First-principles data

formula; symmetry; method; remark; ScInN2–ScAlN2 mixing energy (Pmm2 endmembers as reference) [meV/atom]
orthorhombic Al1 In2 N6 Sc3; Pmm2; DFT (r2SCAN); doubtful: the cell and its end members may not have kept one structure; 47.44